rev-vdW-DF2 predicts that the reaction N2* → 2 N* on Al/Cu-terminated η2-CuAl(001) (axes b < c < a) (remark: not checked against measurements) has an energy change of the surface reaction, each species adsorbed on its own of -0.70 eV.
RPBE//rev-vdW-DF2 gives CH<sub>2</sub>OH* → CH<sub>2</sub>* + OH* on the Si-terminated HfSi(210) surface (b < c < a) (remark: not checked against measurements) an energy change of the surface reaction, each species adsorbed on its own of -1.57 eV.
rev-vdW-DF2//r2SCAN+rVV10 gives the reaction O-H* + O-AlMe2* → (O)2AlMe* + CH4 (later ligand exchange; following O-H* + AlMe3 → O-AlMe2* + CH4; the grafted Al is bonded to one O and one OH of the surface) on amorphous Ta<sub>2</sub>O<sub>5</sub> with an areal OH density of 4.7 groups/nm² (surface supercell of 1.27 nm²) (remark: not checked against measurements; one patch of a glass that a learned potential made) a reaction energy ΔE<sub>r</sub> to the isolated products of -0.13 eV, a ΔE<sub>rxn</sub> (separated products, best site found) of -0.85 eV, a ΔE<sub>r</sub> to the adsorbed product state, prior to desorption of -0.31 eV and a product desorption energy of 0.18 eV.
optB88-vdW//rev-vdW-DF2 gives the reaction Pt(MeCp)(CH3)3* + O* → Pt(cyclo[C(CH2)CHCHCHCH])(CH3)3* + OH* on Pt(111) (remark: this method puts whole depositions too far uphill; an adsorbate's ring lies on the surface, and has nearly left its metal) an energy change of the surface reaction, each species adsorbed on its own of -1.25 eV.